Computed values

a-InGaZnO4 (low density, 5.53 g/cc), O atom (bonded to 2 Ga and 1 Zn; 3.17 Å from the defect) (the higher in coupling of 2 such) at an O vacancy (charge +2; the missing O was bonded to 1 In and 2 Ga; nearest metals In at 2.3 Å, Ga at 2.5 Å, Zn at 2.9 Å, Ga at 3.1 Å and Ga at 3.5 Å) / DFT-r2SCAN (remark: such values missed their lab check; a learned potential made the glass) / electric quadrupole coupling constant C_Q of the O-17 nucleus 5.61 MHz / quadrupolar asymmetry parameter ηQ 0.60